Simulation summary

When Ni7Ag (space group R-3m, #166) is calculated with SevenNet-l3i5 (machine-learned potential), the compression modulus is 178 GPa.
When a free-standing 2D crystal of Pt3S2Te2Se2 (-1% equibiaxial in-plane strain) is calculated with PBE0@PBE, the calculated min. direct gap is 1.895 eV.